Relaxed structures from a DFT study of W substituting for Co at the coincidence interface of Si-terminated CoSi2(111) with N-terminated WC-type TaN(0001)

They can include metastable forms and reference structures, such as a clean host or a free molecule. Learned potentials proposed many of the starting structures, and made any amorphous part.

A periodic cell (Co34N48Si70Ta36W), relaxed in r2SCAN with the first 45 atoms held:
189
Lattice="9.3964 3.255 0 -7.5171 6.51 0 -0.7754 0.2275 25.0582" pbc="T T T"
Ta 1.243 6.477 20.294
Ta -1.62 7.061 20.345
Ta -4.402 7.584 20.32
Ta 0.317 9.251 20.282
Ta 0.34 1.654 20.4
Ta -2.516 2.176 20.389
Ta 5.021 3.206 20.403
Ta 2.19 3.766 20.399
Ta -0.641 4.386 20.411
Ta -3.502 4.877 20.402
Ta -6.312 5.417 20.385
Ta 4.037 5.917 20.4
N -1.221 1.073 21.616
N 5.325 4.849 21.649
N 1.466 8.096 21.562
N -2.223 3.815 21.657
N -5.101 4.271 21.656
N -0.349 6.086 21.668
N -5.903 7.038 21.727
N -1.121 8.677 21.718
N 3.455 2.626 21.77
N 0.604 3.313 21.799
N 2.375 5.402 21.755
N -3.159 6.54 21.75
Si 0.085 7.573 22.545
Si -4.241 7.507 22.83
Si 1.646 4.193 22.98
Si -0.588 0.895 23.198
Si -2.207 4.074 23.346
Si 5.314 4.475 23.313
Si 3.679 7.435 23.266
Co -2.213 6.383 23.612
Co -6.064 6.495 23.664
Co 6.92 2.899 23.793
Co 3.489 3.047 23.754
Co 1.75 6.306 23.801
Co -0.223 3.015 23.899
Co -4.011 3.235 24.411
Si -0.274 5.268 24.539
Si -4.089 5.486 24.519
Si 1.522 8.485 24.531
Si -2.158 1.924 24.7
Si 1.625 2.029 24.684
Si 3.479 5.184 24.723
Si -2.314 8.387 24.719
Si -1.389 6.023 0.983
Si -5.218 6.069 0.99
Si 2.336 6.052 1.03
Si 0.402 9.254 1.044
Si 0.466 2.779 1.105
Si 4.196 2.789 1.091
Si 6.051 5.937 1.456
Co -3.302 4.919 1.701
Co 0.454 4.959 1.781
Co 2.315 8.228 1.761
Co -1.417 1.641 1.89
Co 2.341 1.675 1.866
Co 4.147 4.92 1.931
Co -1.47 8.157 1.864
Si -1.401 3.864 2.619
Si -3.331 7.072 2.632
Si 0.449 7.117 2.575
Si 4.16 7.15 2.623
Si 0.47 0.598 2.652
Si 2.28 3.841 2.67
Si 6.066 3.786 2.665
Si -3.319 4.934 4.083
Si 0.44 4.933 4.11
Si 2.321 8.22 4.103
Si -1.45 1.652 4.179
Si 2.301 1.687 4.16
Si 4.151 4.942 4.206
Si -1.468 8.18 4.156
Co -1.438 3.822 4.903
Co 6.029 3.839 4.928
Co -3.359 7.1 4.929
Co 0.457 7.117 4.851
Co 4.196 7.152 4.91
Co 0.44 0.609 4.975
Co 2.282 3.839 4.982
Si -1.434 6.022 5.537
Si 4.155 2.756 5.745
Si -5.221 6.031 5.748
Si 2.314 6.039 5.663
Si 6.051 6.019 5.674
Si 0.424 9.276 5.655
Si 0.434 2.758 5.761
Si 6.026 3.817 7.146
Si 0.448 7.147 7.122
Si 0.428 0.59 7.25
Si -1.448 3.791 7.162
Si 4.162 7.123 7.177
Si -3.4 7.156 7.207
Si 2.302 3.832 7.253
Co -1.456 6.028 7.775
Co 6.011 5.972 8.009
Co 2.305 6.063 7.976
Co 0.385 9.275 7.965
Co 4.17 2.78 8.155
Co -5.234 6.038 8.169
Co 0.44 2.774 8.251
Si -3.278 4.924 8.394
Si 0.407 5.033 8.499
Si -1.417 1.694 8.645
Si -1.465 8.073 8.699
Si 4.02 4.996 8.829
Si 2.267 8.159 8.805
Si 2.33 1.694 8.933
W 6.055 3.924 9.806
Si -1.525 5.989 10.064
Si 0.45 9.055 10.172
Si 2.175 5.948 10.307
Si -3.575 2.916 10.388
Si -5.485 6.137 10.433
Si 0.378 2.397 10.511
Si 4.032 2.693 10.521
Co -3.552 5.033 10.518
Co 0.251 4.599 10.629
Co -1.41 8.036 11.056
Co 1.984 8.123 11.274
Co 3.992 5.055 11.425
Co 2.427 1.635 11.628
Si -1.759 3.991 11.587
Si 0.177 6.579 11.739
Si -3.216 6.865 11.659
Si 4.072 7.303 11.66
Si 0.104 0.551 11.994
Si 1.831 3.896 12.154
Si 6.468 3.8 12.251
N -1.319 0.98 13.045
N 5.327 4.799 13.148
N -1.277 8.746 13.097
N 3.258 2.682 13.249
N -2.142 3.82 13.247
N 2.489 5.26 13.185
N -6.113 7.101 13.197
N 1.575 8.128 13.232
N -5.013 4.321 13.307
N -0.298 6.012 13.292
N -3.144 6.503 13.314
N 0.651 3.299 13.367
Ta -2.513 2.18 14.527
Ta 4.944 3.211 14.517
Ta -3.458 4.87 14.548
Ta -6.278 5.415 14.538
Ta 4.082 5.907 14.518
Ta 1.286 6.505 14.527
Ta -1.577 7.078 14.538
Ta -4.453 7.587 14.536
Ta 0.306 9.182 14.526
Ta 0.261 1.666 14.593
Ta -0.624 4.362 14.573
Ta 2.179 3.775 14.686
N -1.286 1.085 16.024
N -2.209 3.788 16.02
N -5.026 4.315 16.014
N 5.31 4.864 16.011
N 2.518 5.423 16.049
N -0.322 5.975 16.022
N -3.154 6.503 16.011
N -5.99 7.057 16.029
N 1.561 8.13 16.003
N -1.278 8.678 16.008
N 3.431 2.679 16.053
N 0.601 3.253 16.086
Ta -6.28 5.415 17.45
Ta 1.24 6.504 17.438
Ta -1.589 7.046 17.441
Ta 0.294 9.221 17.428
Ta 0.288 1.626 17.481
Ta -2.527 2.168 17.463
Ta 4.998 3.246 17.46
Ta 2.178 3.789 17.503
Ta -0.654 4.341 17.482
Ta -3.468 4.871 17.463
Ta 4.063 5.957 17.466
Ta -4.408 7.579 17.454
N 1.552 8.132 18.845
N -1.262 1.102 18.885
N 3.443 2.703 18.905
N 0.607 3.266 18.927
N -2.216 3.806 18.921
N -5.044 4.327 18.91
N 5.313 4.863 18.914
N 2.495 5.406 18.894
N -0.34 5.974 18.873
N -3.157 6.493 18.884
N -5.979 7.041 18.897
N -1.268 8.674 18.868

A slab (Co34N48Si70Ta36W), relaxed in r2SCAN with the first 45 atoms held:
189
Lattice="9.3964 3.255 0 -7.5171 6.51 0 0 0 36.38" pbc="T T F"
Ta 7.834 2.741 13.385
Ta 1.243 6.477 13.397
Ta -1.62 7.061 13.447
Ta -4.402 7.584 13.423
Ta 0.34 1.654 13.502
Ta 5.021 3.206 13.506
Ta 2.19 3.766 13.502
Ta -0.641 4.386 13.514
Ta -3.502 4.877 13.504
Ta 6.88 5.431 13.491
Ta 4.037 5.917 13.502
Ta 3.084 8.672 13.487
N -1.221 1.073 14.719
N 1.466 8.096 14.665
N -2.223 3.815 14.759
N 5.325 4.849 14.752
N -0.349 6.086 14.77
N -5.903 7.038 14.83
N 4.295 7.526 14.759
N -1.121 8.677 14.821
N 3.455 2.626 14.873
N 0.604 3.313 14.901
N 2.375 5.402 14.858
N -3.159 6.54 14.853
Si 0.085 7.573 15.648
Si -4.241 7.507 15.932
Si 1.646 4.193 16.083
Si -0.588 0.895 16.301
Si -2.207 4.074 16.448
Si 5.314 4.475 16.415
Si 3.679 7.435 16.369
Co -2.213 6.383 16.715
Co -6.064 6.495 16.767
Co 6.92 2.899 16.895
Co 3.489 3.047 16.857
Co 1.75 6.306 16.904
Co -0.223 3.015 17.001
Co 5.385 6.49 17.513
Si -0.274 5.268 17.642
Si -4.089 5.486 17.621
Si 1.522 8.485 17.634
Si -2.158 1.924 17.802
Si 5.203 1.877 17.822
Si 1.625 2.029 17.787
Si 3.479 5.184 17.825
W 3.745 4.336 5.501
N 3.424 2.69 6.289
N 5.326 4.886 6.293
N 2.476 5.432 6.285
N 1.552 0.559 6.489
N 6.212 2.194 6.492
N 0.647 3.268 6.507
N -2.227 3.785 6.499
N 8.103 4.341 6.489
N -0.312 5.955 6.485
N -3.155 6.525 6.488
N 4.359 7.55 6.505
N 1.558 8.116 6.478
Ta 0.29 1.632 7.548
Ta -1.58 7.05 7.532
Ta 3.121 8.676 7.542
Ta 0.292 9.213 7.526
Ta 3.116 1.099 7.603
Ta -0.645 4.329 7.553
Ta -3.474 4.88 7.555
Ta 6.852 5.417 7.615
Ta 1.254 6.489 7.593
Ta 5.005 3.24 7.698
Ta 2.161 3.787 7.699
Ta 4.059 5.976 7.702
N 1.553 0.537 9.13
N 6.243 2.166 9.136
N 3.429 2.712 9.149
N -2.209 3.788 9.142
N 8.125 4.355 9.131
N 2.494 5.413 9.147
N -0.33 5.964 9.122
N -3.163 6.5 9.129
N 1.544 8.128 9.114
N 0.609 3.255 9.155
N 5.304 4.876 9.156
N 4.367 7.586 9.153
Ta 7.817 2.715 10.529
Ta 1.232 6.504 10.538
Ta -1.588 7.043 10.541
Ta 0.296 1.627 10.562
Ta 4.998 3.249 10.582
Ta 2.174 3.789 10.585
Ta -0.649 4.338 10.568
Ta -3.466 4.873 10.569
Ta 6.877 5.428 10.575
Ta 4.057 5.96 10.591
Ta -4.405 7.584 10.551
Ta 3.112 8.675 10.551
N 1.551 8.131 11.948
N 1.539 0.534 11.997
N -1.255 1.104 11.986
N 3.439 2.706 12.009
N 0.609 3.265 12.022
N -2.215 3.808 12.025
N 5.313 4.867 12.027
N 2.49 5.401 11.999
N -0.342 5.97 11.974
N -3.157 6.495 11.987
N 4.35 7.586 12.018
N -1.265 8.672 11.975
Si -2.168 6.252 19.15
Si 7.143 2.97 19.211
Si -5.999 6.288 19.152
Si 1.558 6.27 19.194
Si -0.304 3.007 19.266
Si 3.429 3.011 19.251
Si 5.277 6.15 19.615
Co -4.084 5.134 19.863
Co 1.533 8.438 19.931
Co 1.576 1.894 20.03
Co 5.277 1.872 20.041
Co -0.325 5.188 19.956
Co 3.377 5.137 20.093
Co 7.211 5.129 20.056
Si -0.299 0.813 20.788
Si 5.302 4.011 20.848
Si -2.177 4.094 20.786
Si 1.505 4.061 20.811
Si -4.098 7.286 20.794
Si -0.329 7.336 20.78
Si 3.385 7.363 20.78
Si 1.548 1.896 22.334
Si 5.306 1.884 22.348
Si -4.095 5.151 22.261
Si -0.335 5.16 22.302
Si 1.543 8.416 22.285
Si 3.412 5.144 22.373
Si 7.18 5.143 22.359
Co -0.335 0.806 23.077
Co -2.225 4.075 23.072
Co 1.53 4.064 23.1
Co 5.296 4.059 23.117
Co -4.093 7.301 23.085
Co -0.316 7.32 23.081
Co 3.423 7.336 23.065
Si -0.351 2.979 23.847
Si -5.977 6.237 23.845
Si -2.205 6.236 23.836
Si 3.414 2.964 23.865
Si 7.186 2.973 23.852
Si 1.55 6.239 23.857
Si 5.298 6.244 23.853
Si -0.337 0.806 25.382
Si 5.304 4.048 25.394
Si -2.229 4.053 25.386
Si 1.53 4.062 25.382
Si -4.096 7.331 25.395
Si -0.316 7.308 25.392
Si 3.43 7.327 25.363
Co -0.339 2.974 26.147
Co -5.974 6.231 26.145
Co -2.211 6.232 26.133
Co 3.409 2.997 26.179
Co 7.183 2.971 26.152
Co 1.574 6.225 26.172
Co 5.285 6.212 26.168
Si 1.535 1.88 26.927
Si 5.298 1.88 26.92
Si -4.083 5.146 26.909
Si 3.426 5.144 26.934
Si 7.189 5.143 26.92
Si -0.338 5.152 26.915
Si 1.542 8.407 26.924
Si -0.351 2.968 28.441
Si 7.192 2.964 28.444
Si -5.973 6.243 28.44
Si -2.214 6.228 28.44
Si 3.405 3.019 28.462
Si 1.59 6.221 28.454
Si 5.267 6.194 28.454
Co 1.565 1.899 29.221
Co 5.24 1.903 29.212
Co -4.078 5.081 29.2
Co -0.286 5.189 29.208
Co 7.151 5.159 29.215
Co 1.542 8.368 29.218
Si -2.148 4.09 29.844
Si -4.104 7.24 29.846
Si -0.341 0.804 29.86
Si 1.435 3.997 29.872
Si 5.402 3.992 29.866
Si -0.396 7.357 29.85
Si 3.428 7.437 29.865

A slab (Co34N48Si70Ta36W), relaxed in r2SCAN with the first 45 atoms held:
189
Lattice="9.3964 3.255 0 -7.5171 6.51 0 0 0 36.38" pbc="T T F"
Ta 7.834 2.741 13.385
Ta 1.243 6.477 13.397
Ta -1.62 7.061 13.447
Ta -4.402 7.584 13.423
Ta 0.34 1.654 13.502
Ta 5.021 3.206 13.506
Ta 2.19 3.766 13.502
Ta -0.641 4.386 13.514
Ta -3.502 4.877 13.504
Ta 6.88 5.431 13.491
Ta 4.037 5.917 13.502
Ta 3.084 8.672 13.487
N -1.221 1.073 14.719
N 1.466 8.096 14.665
N -2.223 3.815 14.759
N 5.325 4.849 14.752
N -0.349 6.086 14.77
N -5.903 7.038 14.83
N 4.295 7.526 14.759
N -1.121 8.677 14.821
N 3.455 2.626 14.873
N 0.604 3.313 14.901
N 2.375 5.402 14.858
N -3.159 6.54 14.853
Si 0.085 7.573 15.648
Si -4.241 7.507 15.932
Si 1.646 4.193 16.083
Si -0.588 0.895 16.301
Si -2.207 4.074 16.448
Si 5.314 4.475 16.415
Si 3.679 7.435 16.369
Co -2.213 6.383 16.715
Co -6.064 6.495 16.767
Co 6.92 2.899 16.895
Co 3.489 3.047 16.857
Co 1.75 6.306 16.904
Co -0.223 3.015 17.001
Co 5.385 6.49 17.513
Si -0.274 5.268 17.642
Si -4.089 5.486 17.621
Si 1.522 8.485 17.634
Si -2.158 1.924 17.802
Si 5.203 1.877 17.822
Si 1.625 2.029 17.787
Si 3.479 5.184 17.825
N 1.542 0.548 6.513
N 6.242 2.172 6.504
N 3.427 2.716 6.516
N 0.609 3.262 6.521
N -2.211 3.803 6.524
N 8.124 4.349 6.513
N 5.307 4.887 6.523
N 2.492 5.427 6.514
N -0.333 5.97 6.507
N -3.156 6.51 6.512
N 4.364 7.598 6.519
N 1.545 8.142 6.5
Ta 3.112 1.078 7.578
Ta 0.295 1.626 7.587
Ta 7.812 2.71 7.564
Ta 4.995 3.249 7.584
Ta 2.177 3.793 7.588
Ta -0.644 4.336 7.591
Ta -3.465 4.875 7.593
Ta 6.874 5.423 7.594
Ta 4.058 5.961 7.593
Ta 1.237 6.503 7.567
Ta -1.587 7.045 7.571
Ta 3.113 8.675 7.578
N 1.546 0.539 9.144
N 6.243 2.166 9.133
N 3.429 2.708 9.148
N 8.127 4.347 9.145
N 2.493 5.414 9.145
N -0.334 5.957 9.137
N -3.154 6.5 9.143
N 1.55 8.132 9.128
N 0.609 3.253 9.154
N -2.212 3.794 9.157
N 5.308 4.878 9.156
N 4.368 7.585 9.152
Ta 7.815 2.714 10.536
Ta 1.236 6.502 10.54
Ta -1.587 7.046 10.549
Ta 3.113 1.078 10.553
Ta 0.297 1.63 10.57
Ta 4.996 3.251 10.568
Ta 2.177 3.79 10.571
Ta -0.647 4.337 10.576
Ta -3.468 4.873 10.576
Ta 6.873 5.427 10.578
Ta 4.056 5.958 10.577
Ta 3.114 8.674 10.558
N 1.54 0.534 12.001
N -1.255 1.105 11.991
N 6.249 2.165 11.976
N 3.439 2.707 12.006
N 0.612 3.267 12.024
N -2.214 3.808 12.03
N 5.311 4.867 12.024
N 2.49 5.401 11.996
N -0.342 5.971 11.979
N -3.158 6.495 11.992
N 4.35 7.582 12.02
N 1.55 8.13 11.952
Si 7.148 2.962 19.21
Si -2.166 6.248 19.15
Si -5.997 6.284 19.151
Si 1.563 6.263 19.194
Si -0.304 2.997 19.267
Si 3.429 3.007 19.251
Si 5.282 6.136 19.613
Co -4.083 5.124 19.857
Co -0.322 5.179 19.949
Co 1.542 8.431 19.931
Co 1.573 1.888 20.031
Co 5.279 1.869 20.039
Co 3.379 5.13 20.101
Co 7.215 5.112 20.062
Si -0.297 0.802 20.804
Si -2.176 4.083 20.77
Si 1.507 4.054 20.815
Si -4.099 7.276 20.782
Si -0.324 7.331 20.761
Si 3.39 7.352 20.792
Si 5.302 4.005 20.864
Si 1.543 1.884 22.335
Si 5.299 1.883 22.344
Si -4.094 5.135 22.251
Si -0.331 5.149 22.289
Si 1.557 8.407 22.284
Si 3.414 5.136 22.385
Si 7.186 5.119 22.367
Co -2.22 4.051 23.045
Co -0.311 7.321 23.048
Co -0.324 0.785 23.105
Co 1.525 4.051 23.107
Co 5.293 4.052 23.145
Co -4.107 7.287 23.063
Co 3.433 7.328 23.085
Si -0.354 2.961 23.849
Si -2.206 6.222 23.762
Si 1.554 6.231 23.845
Si 3.407 2.948 23.861
Si 7.186 2.963 23.862
Si -5.967 6.221 23.89
Si 5.305 6.236 23.884
Si -0.294 7.317 25.343
Si -0.323 0.764 25.414
Si 1.531 4.036 25.399
Si -2.225 4.055 25.352
Si 5.301 4.076 25.435
Si -4.093 7.309 25.371
Si 3.42 7.305 25.4
Co -2.176 6.241 26.023
Co -0.37 2.946 26.146
Co 7.183 2.943 26.167
Co 3.407 2.967 26.174
Co -5.928 6.205 26.218
Co 1.539 6.207 26.151
Co 5.313 6.268 26.222
Si 1.521 1.878 26.948
Si 5.28 1.908 26.896
Si -0.327 5.097 26.887
Si 7.162 5.105 26.95
Si 3.425 5.156 26.944
Si 1.561 8.373 26.955
Si -4.024 5.17 27.056
Si -2.048 6.322 28.185
Si -0.426 2.92 28.436
Si 1.442 6.162 28.443
Si 7.127 2.834 28.47
Si 3.349 2.996 28.465
Si -5.917 6.21 28.537
Si 5.32 6.252 28.546
Co 1.435 1.935 29.222
Co 7.142 4.953 29.229
Co 3.364 5.186 29.221
Co 1.572 8.302 29.24
Co -0.54 5.088 29.25
Co -2.344 8.251 29.26
W -3.674 5.376 29.642
Si -0.346 0.716 29.838
Si 5.221 3.97 29.844
Si 1.45 4.092 29.846
Si -0.32 7.288 29.895
Si 3.565 7.379 29.978
Si 3.179 1.134 30.204
Si -2.074 3.639 30.183

A slab (Co34N48Si70Ta36W), relaxed in r2SCAN with the first 45 atoms held:
189
Lattice="9.3964 3.255 0 -7.5171 6.51 0 0 0 36.38" pbc="T T F"
Ta 7.834 2.741 13.385
Ta 1.243 6.477 13.397
Ta -1.62 7.061 13.447
Ta -4.402 7.584 13.423
Ta 0.34 1.654 13.502
Ta 5.021 3.206 13.506
Ta 2.19 3.766 13.502
Ta -0.641 4.386 13.514
Ta -3.502 4.877 13.504
Ta 6.88 5.431 13.491
Ta 4.037 5.917 13.502
Ta 3.084 8.672 13.487
N -1.221 1.073 14.719
N 1.466 8.096 14.665
N -2.223 3.815 14.759
N 5.325 4.849 14.752
N -0.349 6.086 14.77
N -5.903 7.038 14.83
N 4.295 7.526 14.759
N -1.121 8.677 14.821
N 3.455 2.626 14.873
N 0.604 3.313 14.901
N 2.375 5.402 14.858
N -3.159 6.54 14.853
Si 0.085 7.573 15.648
Si -4.241 7.507 15.932
Si 1.646 4.193 16.083
Si -0.588 0.895 16.301
Si -2.207 4.074 16.448
Si 5.314 4.475 16.415
Si 3.679 7.435 16.369
Co -2.213 6.383 16.715
Co -6.064 6.495 16.767
Co 6.92 2.899 16.895
Co 3.489 3.047 16.857
Co 1.75 6.306 16.904
Co -0.223 3.015 17.001
Co 5.385 6.49 17.513
Si -0.274 5.268 17.642
Si -4.089 5.486 17.621
Si 1.522 8.485 17.634
Si -2.158 1.924 17.802
Si 5.203 1.877 17.822
Si 1.625 2.029 17.787
Si 3.479 5.184 17.825
N 1.542 0.548 6.513
N 6.242 2.172 6.504
N 3.427 2.716 6.516
N 0.609 3.262 6.521
N -2.211 3.803 6.524
N 8.124 4.349 6.513
N 5.307 4.886 6.523
N 2.492 5.427 6.514
N -0.333 5.969 6.507
N -3.156 6.51 6.512
N 4.364 7.598 6.52
N 1.545 8.142 6.5
Ta 3.112 1.078 7.578
Ta 0.295 1.626 7.587
Ta 7.812 2.709 7.565
Ta 4.995 3.249 7.584
Ta 2.177 3.792 7.588
Ta -0.644 4.336 7.591
Ta -3.465 4.875 7.592
Ta 6.874 5.423 7.594
Ta 4.058 5.961 7.593
Ta 1.237 6.503 7.567
Ta -1.587 7.045 7.571
Ta 3.113 8.674 7.578
N 1.546 0.539 9.144
N 6.243 2.166 9.133
N 3.429 2.708 9.148
N 8.127 4.347 9.144
N 2.493 5.413 9.145
N -0.334 5.957 9.137
N -3.154 6.499 9.143
N 1.551 8.132 9.128
N 0.609 3.253 9.154
N -2.212 3.794 9.157
N 5.308 4.878 9.156
N 4.368 7.585 9.152
Ta 7.815 2.714 10.536
Ta 1.236 6.502 10.54
Ta -1.587 7.046 10.549
Ta 3.113 1.078 10.553
Ta 0.297 1.63 10.57
Ta 4.996 3.251 10.568
Ta 2.177 3.79 10.571
Ta -0.647 4.336 10.576
Ta -3.468 4.873 10.576
Ta 6.873 5.427 10.578
Ta 4.056 5.958 10.577
Ta 3.114 8.673 10.558
N 1.54 0.534 12.001
N -1.255 1.105 11.991
N 6.249 2.165 11.976
N 3.439 2.707 12.006
N 0.612 3.267 12.024
N -2.214 3.808 12.03
N 5.311 4.867 12.024
N 2.49 5.401 11.996
N -0.342 5.971 11.979
N -3.158 6.495 11.992
N 4.35 7.582 12.02
N 1.55 8.13 11.952
Si -2.167 6.25 19.149
Si 7.146 2.966 19.212
Si -5.996 6.285 19.154
Si 1.559 6.269 19.195
Si -0.304 3.002 19.268
Si 3.43 3.01 19.25
Si 5.283 6.145 19.615
Co -4.081 5.128 19.862
Co 1.537 8.436 19.934
Co 1.577 1.89 20.03
Co 5.278 1.869 20.038
Co -0.328 5.183 19.957
Co 3.379 5.135 20.09
Co 7.214 5.121 20.059
Si -0.296 0.808 20.797
Si -2.177 4.085 20.795
Si 1.506 4.059 20.805
Si -4.097 7.278 20.788
Si -0.327 7.333 20.775
Si 3.388 7.358 20.789
Si 5.302 4.007 20.85
Si 1.555 1.885 22.335
Si 5.305 1.881 22.343
Si -4.085 5.136 22.26
Si -0.338 5.155 22.302
Si 1.548 8.411 22.289
Si 3.418 5.147 22.371
Si 7.188 5.14 22.363
Co -0.327 0.804 23.092
Co -2.221 4.061 23.088
Co 1.53 4.061 23.087
Co 5.302 4.061 23.117
Co -4.086 7.277 23.075
Co -0.322 7.32 23.072
Co 3.434 7.338 23.077
Si 3.414 2.954 23.823
Si 1.554 6.238 23.835
Si -0.339 2.978 23.864
Si 7.188 2.974 23.852
Si -5.971 6.232 23.869
Si -2.197 6.223 23.857
Si 5.296 6.234 23.884
Si -0.32 0.813 25.394
Si -2.232 4.033 25.405
Si 5.31 4.049 25.403
Si 1.562 4.068 25.38
Si -4.062 7.278 25.379
Si -0.328 7.319 25.373
Si 3.427 7.337 25.39
Co 3.44 2.937 26.1
Co 1.55 6.25 26.129
Co -0.311 2.983 26.172
Co 7.195 2.974 26.151
Co -5.951 6.25 26.184
Co -2.185 6.201 26.173
Co 5.253 6.198 26.219
Si 5.342 1.861 26.925
Si -4.083 5.131 26.945
Si 7.172 5.142 26.918
Si 1.562 8.435 26.928
Si 1.555 1.891 26.952
Si -0.306 5.144 26.958
Si 3.365 5.093 27.001
Si 3.501 2.838 28.314
Si -0.322 2.985 28.437
Si 7.176 2.993 28.449
Si 1.51 6.384 28.376
Si 5.17 6.133 28.527
Si -2.156 6.197 28.486
Si -5.934 6.27 28.5
Co 5.312 1.876 29.248
Co -4.065 5.08 29.221
Co 7.174 5.166 29.191
Co 1.565 8.487 29.235
Co 1.64 1.984 29.31
Co -0.196 5.17 29.312
W 2.974 4.837 29.568
Si -2.148 4.059 29.847
Si -0.314 0.883 29.869
Si -4.034 7.211 29.881
Si -0.321 7.388 29.898
Si 5.363 4.085 29.972
Si 3.44 7.316 29.954
Si 0.938 3.702 30.519

A slab (Co34N48Si70Ta36W), relaxed in r2SCAN with the first 45 atoms held:
189
Lattice="9.3964 3.255 0 -7.5171 6.51 0 0 0 36.38" pbc="T T F"
Ta 7.834 2.741 13.385
Ta 1.243 6.477 13.397
Ta -1.62 7.061 13.447
Ta -4.402 7.584 13.423
Ta 0.34 1.654 13.502
Ta 5.021 3.206 13.506
Ta 2.19 3.766 13.502
Ta -0.641 4.386 13.514
Ta -3.502 4.877 13.504
Ta 6.88 5.431 13.491
Ta 4.037 5.917 13.502
Ta 3.084 8.672 13.487
N -1.221 1.073 14.719
N 1.466 8.096 14.665
N -2.223 3.815 14.759
N 5.325 4.849 14.752
N -0.349 6.086 14.77
N -5.903 7.038 14.83
N 4.295 7.526 14.759
N -1.121 8.677 14.821
N 3.455 2.626 14.873
N 0.604 3.313 14.901
N 2.375 5.402 14.858
N -3.159 6.54 14.853
Si 0.085 7.573 15.648
Si -4.241 7.507 15.932
Si 1.646 4.193 16.083
Si -0.588 0.895 16.301
Si -2.207 4.074 16.448
Si 5.314 4.475 16.415
Si 3.679 7.435 16.369
Co -2.213 6.383 16.715
Co -6.064 6.495 16.767
Co 6.92 2.899 16.895
Co 3.489 3.047 16.857
Co 1.75 6.306 16.904
Co -0.223 3.015 17.001
Co 5.385 6.49 17.513
Si -0.274 5.268 17.642
Si -4.089 5.486 17.621
Si 1.522 8.485 17.634
Si -2.158 1.924 17.802
Si 5.203 1.877 17.822
Si 1.625 2.029 17.787
Si 3.479 5.184 17.825
N 1.542 0.548 6.513
N 6.242 2.172 6.504
N 3.427 2.716 6.516
N 0.609 3.262 6.521
N -2.211 3.803 6.524
N 8.124 4.349 6.513
N 5.307 4.887 6.523
N 2.492 5.427 6.514
N -0.333 5.969 6.507
N -3.156 6.51 6.512
N 4.364 7.598 6.519
N 1.545 8.142 6.5
Ta 3.112 1.078 7.578
Ta 0.295 1.626 7.587
Ta 7.812 2.709 7.564
Ta 4.995 3.249 7.584
Ta 2.177 3.792 7.588
Ta -0.644 4.336 7.591
Ta -3.465 4.875 7.592
Ta 6.874 5.423 7.594
Ta 4.058 5.961 7.593
Ta 1.237 6.503 7.567
Ta -1.587 7.045 7.571
Ta 3.113 8.674 7.578
N 1.546 0.539 9.144
N 6.243 2.166 9.133
N 3.429 2.708 9.148
N 8.127 4.347 9.144
N 2.493 5.413 9.145
N -0.334 5.957 9.137
N -3.154 6.499 9.143
N 1.551 8.132 9.128
N 0.609 3.253 9.154
N -2.212 3.794 9.157
N 5.308 4.878 9.156
N 4.368 7.585 9.152
Ta 7.815 2.714 10.536
Ta 1.236 6.502 10.54
Ta -1.587 7.046 10.549
Ta 3.113 1.078 10.553
Ta 0.297 1.63 10.57
Ta 4.996 3.251 10.568
Ta 2.177 3.79 10.571
Ta -0.647 4.337 10.576
Ta -3.468 4.873 10.576
Ta 6.873 5.427 10.578
Ta 4.056 5.958 10.577
Ta 3.114 8.674 10.558
N 1.54 0.534 12.001
N -1.255 1.105 11.991
N 6.249 2.165 11.976
N 3.439 2.707 12.006
N 0.612 3.267 12.024
N -2.214 3.808 12.03
N 5.311 4.867 12.024
N 2.49 5.401 11.996
N -0.342 5.971 11.979
N -3.158 6.495 11.992
N 4.35 7.582 12.02
N 1.551 8.13 11.952
Si -2.167 6.247 19.149
Si -5.998 6.284 19.15
Si 7.145 2.964 19.212
Si 1.56 6.265 19.196
Si -0.305 3.001 19.269
Si 3.429 3.006 19.251
Si 5.276 6.138 19.613
Co -4.085 5.123 19.851
Co 1.537 8.435 19.932
Co 1.572 1.889 20.03
Co 5.279 1.866 20.038
Co -0.324 5.183 19.957
Co 3.375 5.127 20.1
Co 7.212 5.12 20.059
Si -0.3 0.808 20.796
Si -2.178 4.085 20.784
Si 1.503 4.053 20.818
Si -4.099 7.275 20.778
Si -0.328 7.333 20.778
Si 3.386 7.354 20.786
Si 5.301 4.003 20.858
Si -4.091 5.132 22.239
Si 1.547 1.89 22.33
Si 5.304 1.875 22.34
Si -0.327 5.15 22.3
Si 1.54 8.406 22.286
Si 3.413 5.14 22.381
Si 7.179 5.134 22.364
Co -0.332 0.798 23.092
Co 5.29 4.046 23.137
Co -2.222 4.068 23.069
Co 1.537 4.055 23.117
Co -4.096 7.28 23.058
Co -0.32 7.314 23.081
Co 3.43 7.331 23.075
Si -0.349 2.976 23.858
Si 3.412 2.964 23.889
Si 7.187 2.967 23.863
Si -5.993 6.22 23.869
Si -2.187 6.221 23.854
Si 1.552 6.235 23.865
Si 5.3 6.227 23.863
Si -4.086 7.295 25.266
Si -0.34 0.81 25.387
Si -2.203 4.072 25.361
Si 1.557 4.067 25.408
Si 5.288 4.061 25.422
Si -0.31 7.306 25.383
Si 3.396 7.33 25.37
Co 3.417 2.924 26.235
Co -0.358 2.998 26.167
Co 7.208 2.985 26.168
Co -5.987 6.246 26.187
Co -2.191 6.24 26.174
Co 1.554 6.228 26.181
Co 5.295 6.221 26.184
Si -4.089 5.031 26.822
Si 3.418 5.142 26.949
Si 7.179 5.143 26.95
Si 5.449 1.94 26.951
Si 1.399 1.952 26.962
Si -0.318 5.155 26.956
Si 1.543 8.401 26.956
W -4.093 7.261 27.786
Si -0.337 2.999 28.499
Si 7.185 2.996 28.505
Si 3.415 3.144 28.545
Si 1.535 6.246 28.486
Si 5.299 6.316 28.514
Si -6.105 6.213 28.583
Si -2.072 6.199 28.558
Co 7.146 5.18 29.246
Co 1.536 1.931 29.325
Co 5.308 1.903 29.316
Co -0.336 5.162 29.3
Co 3.45 5.213 29.276
Co 1.545 8.431 29.294
Si -0.4 0.88 29.923
Si -2.138 4.003 29.926
Si 1.539 4.122 29.945
Si 5.327 4.075 29.903
Si -0.289 7.367 29.948
Si 3.327 7.279 29.956
Si 3.42 1.39 30.383
